According to a learned potential, amorphous As48Ge6Se46 has a density of 4.266 g/cm³, a number density of 33.52 atoms/nm³ and a mean coordination of 2.613. At the r2SCAN with HSE06's shift level, melt-quenched amorphous La₂₁Ti₁₁.₂Nb₄O₆₃.₈ (remark: a learned potential made the glass) shows a calculated Tauc gap of 4.59 eV and a refractive index at 633 nm of 2.123. At the r2SCAN with HSE06's shift level, melt-quenched amorphous SnGeTeSe (atomic ratio Sn:Ge:Te:Se = 11:30:29:30) (remark: a learned potential made the glass; this method failed a lab check: Tauc gap, between like materials) shows a calculated Tauc gap of 0.566 eV. According to DFT (r2SCAN), melt-quenched amorphous Al₁₅.₁Ta₁₃.₄Si₅O₆₆.₄ (remark: a learned potential made the glass) has a formation energy of -3.01 eV/atom. At the r2SCAN with HSE06's shift level, amorphous Hf60Ba35Sc5 oxide (remark: a learned potential made the glass) shows a calculated Tauc gap of 5.35 eV and a refractive index at 633 nm of 1.964. At the r2SCAN with HSE06's shift level, melt-quenched amorphous Al₂₄B₁₆O₆₀ (remark: a learned potential made the glass) shows a calculated Tauc gap of 6.46 eV and a refractive index at 633 nm of 1.605. At the DFT (r2SCAN) level, melt-quenched amorphous Si₂₂.₄Al₉.₆B₃.₆O₆₄.₅ (remark: a learned potential made the glass) shows a static dielectric constant of 4.76. According to r2SCAN+rVV10, melt-quenched amorphous In₁₃.₇Zn₁₃.₇Ga₈.₃Si₅.₈O₅₈.₄ (remark: a learned potential made the glass) has a density of 5.496 g/cm³, a Young's modulus of 99.1 GPa, a mean coordination of the cations of 4.71, a mean bond length of 1.991 Å and a formation energy of -1.97 eV/atom.